{"formula": "elementary step Me-amd_ads + H2O_ads → HMe-amd_ads + OH_ads on the (10-11) facet of Ru", "case": "HMe-amd: N,N'-dimethylacetamidine, Me-amd: N,N'-dimethylacetamidinate", "xc": "RPBE//rev-vdW-DF2", "reaction barrier referenced to the separately adsorbed reactants [eV]": 0.59}
{"formula": "reaction Mo(PhEt)* + O* → Mo(cyclo[C(CHCH3)CHCHCHCHCH])* + OH* on Mo(321)", "case": "PhEt: ethylbenzene", "xc": "optB88-vdW//rev-vdW-DF2", "remark": "the same calculation in rev-vdW-DF2 missed its lab check", "reaction barrier referenced to the separately adsorbed reactants [eV]": 1.74}